Calculated properties

According to rev-vdW-DF2//r²SCAN+rVV10, the reaction SiCl2(g) + H* → SiHCl2* (insertion in a surface bond) at a surface Si atom on H-terminated Si(111) (periodic surface cell, 1.15 nm²) (remark: not checked against measurements) has an activation barrier relative to the adsorbed state of 0.52 eV, an E_TS − E(separated reactants) of 0.14 eV, a reverse barrier of 1.79 eV and a maximum uphill energy along the reaction pathway, from any state to any later one of 0.52 eV.

At the ωB97M-V/SMD//B3LYP-D4 level, the third transition state in the aqueous cleavage of the B-O bond of B(OH)2-OSi(OH)3 (a cluster model of borosilicate glass) by water (helped by H3PO4) (3 further explicit waters, etchant at 1 mol/L, associative path; at this point: B-O breaks) shows a Wiberg bond order (WBO) of the boron–oxygen bond to the leaving group of 0.36, an IAO-derived charge of the boron center of 0.92 e and a partial charge on the leaving oxygen from intrinsic atomic orbital analysis of -0.82 e.

At the ωB97M-V without VV10//ωB97X-D3(BJ) level, gaseous HfBr3 (name: hafnium tribromide) (remark: not checked against measurements) shows an α_iso (static, electronic) of 15.9 Å³.

According to ωB97M-V/SMD//B3LYP-D4, the intermediate in the aqueous cleavage of the Si-O bond of SiH-O at a corner of the cage Si4O6, whose other corners bear H (a cluster model of hydrogen silsesquioxane) by HF2⁻ (3 further explicit waters, etchant at 1 mol/L, associative path; at this point: adduct) has a Wiberg bond order (WBO) of the silicon–oxygen bond to the leaving group of 0.62, an IAO-derived charge of the silicon center of 1.64 e, a partial charge on the leaving oxygen from intrinsic atomic orbital analysis of -1.00 e and a Wiberg bond index (WBI) for the new Si-F bond of 0.45.